Computed values

Calculations on ordered Na0.75Li0.25Br [P-43m, #215] with PW91 (remark: without LO-TO splitting) yield a maximum zone-center phonon frequency (no LO-TO splitting) of 273 cm-1.